DFT results

- tetragonal As$_3$Be$_4$Cs in P4/mmm, tetragonal: r2SCAN+SOC electron effective mass 0.36 mₑ
- Mg2Cd5Se2Te5 in R3m: PET-OMat-S (machine-learned potential) (remark: without LO-TO splitting) maximum zone-center phonon frequency (no LO-TO splitting) 286 cm-1
- orthorhombic GePt$_2$Si in Pmc2$_1$, orthorhombic: revTPSS average DOS within approximately ±0.2 eV of the Fermi level 0.245 states/eV per atom
- TaRuAgO6 in P312: rMS-RPBEl average DOS within approximately ±0.2 eV of the Fermi level 0.262 states/eV per atom, spin polarization P close to the Fermi level 78.44 %, maximum spin magnetic moment on a single atom 1.549 μB
- rhombohedral Nb$_2$O$_8$Sr$_3$ in R$\bar{3}$m, rhombohedral: WC (remark: doubtful: it includes the strain energy of another functional's geometry) formation energy per atom -2.96 eV atom⁻¹
- SrPbZn2Cl8 in I-4: DD-r2SCANH energy at which optical absorption first reaches 10 per micrometre 6.751 eV, reflectance at 589 nm 8.293 %, real part of the complex refractive index at 589 nm 1.809, extinction coefficient k at 589 nm 0.000, real part of the complex refractive index at 193 nm 2.367, extinction coefficient k at 193 nm 0.000
- monoclinic AgCuSe$_4$Y$_2$ in Pm, monoclinic, (001) plane strained biaxially by +1.2%: MACE-MPA-0 (machine-learned potential) average volume per atom 25.6 Å3/atom
- orthorhombic Cs$_4$Sb$_3$Tl in Pmm2, orthorhombic: PET-MAD-S 1.6 (machine-learned potential) VRH shear modulus G 6.59 GPa, VRH Young's modulus 16.97 GPa, polycrystalline Poisson's ratio ν (Hill average) 0.288, longitudinal wave velocity of the polycrystalline aggregate 2.159 km s⁻¹, transverse sound velocity v$_t$ of the polycrystalline aggregate 1.178 km s⁻¹, θ$_D$^el 107.5 K
- orthorhombic Ag$_4$BrCl$_2$I in Ama2, orthorhombic: GW (G₀W₀@HSE06) calculated energy band gap 2.73 eV
- cubic AsAu$_3$Se$_4$ in P$\bar{4}$3m, cubic: PBEsol+D3(BJ) average DOS within approximately ±0.2 eV of the Fermi level 0.572 states/eV per atom
- orthorhombic GaGeSc in Cmcm, orthorhombic: DFT-PBEsol average DOS within approximately ±0.2 eV of the Fermi level 0.370 states/eV per atom, VRH shear modulus G 40.59 GPa, VRH Young's modulus 105.5 GPa, polycrystalline Poisson's ratio ν (Hill average) 0.300, longitudinal wave velocity of the polycrystalline aggregate 4.922 km s⁻¹, transverse sound velocity v$_t$ of the polycrystalline aggregate 2.631 km s⁻¹
- tetragonal CuEuFS in P4/nmm, tetragonal, under uniaxial strain of +1% in the [001] direction: TASK total magnetic moment per atom 1.75 μ_B/atom